PBEsol on rescaled r2SCAN geometries run on cubic W in Im-3m, No. 229, F–vacancy complex, vacancies in thermal equilibrium, F2 partial pressure of 1 bar, neglecting compound formation (remark: not checked against measurements) finished: base-10 logarithm of the solid solubility of fluorine at 100 °C in atoms per matrix atom = -32.8, base-10 logarithm of the solid solubility of fluorine at 400 °C in atoms per matrix atom = -19.5, base-10 logarithm of the solid solubility of fluorine at 800 °C in atoms per matrix atom = -13.2